First-principles data

Compound	Case	Functional	Remark	Mean Born effective charge of Ca along a [e]	Mean Born effective charge of Ca along b [e]	Mean Born effective charge of Ca along c [e]	Mean Born effective charge of Ti along a [e]	Mean Born effective charge of Ti along b [e]	Mean Born effective charge of Ti along c [e]
perovskite CaTiO₃ with 1 Ti replaced by Ta and 1 O by N in a supercell of 8 formula units	lowest arrangement found, stress-free, space group P1, pseudocubic axes a ≤ b ≤ c	PBEsol on r²SCAN+rVV10 geometries	not checked against measurements	2.43	2.46	2.43	6.82	6.80	6.95